Computed values

Nb₂Sn₃S₇Se₃ (space group Cm)
functional: r2SCAN+D3(BJ)
a: 13.56 Å
b lattice parameter: 3.609 Å
lattice parameter c: 14.52 Å
D_calc: 4.698 g/cm^3
average distance from each atom to its closest neighbor: 2.519 Å
β angle of the conventional unit cell: 93.45 °